Calculated properties

Q: What does HSE06 ΔSCF on r2SCAN+rVV10 geometries give for a surface Ga atom (bonded to 3 O, and to C of the adsorbate; 0.1 Å above the adsorbate-free surface's top heavy atom; one of 2 alike) beside reacted AlEt3 (split into C4H10Al (on Ga and O) and C2H5 (on Ga)) on bare β-Ga₂O₃ (010) surface (areal coverage of 0.73 per square nanometer) (remark: its lab check passed, but had no case like this; the surface is metastable, as it has a lower form; other products may be lower)?
A: The Ga 2p3/2 binding energy shift relative to the substrate peak is -0.37 eV.